First-principles data

1. SiGe (R3m), -0.5% biaxial strain in the (0001) plane: PET-MAD-S 1.6 (machine-learned potential) mean atomic volume 21.2 Å³/atom
2. VMoZn6 (P4/mmm), +0.8% biaxial strain in the (100) plane: PBEsol mean atomic volume 13.6 Å³/atom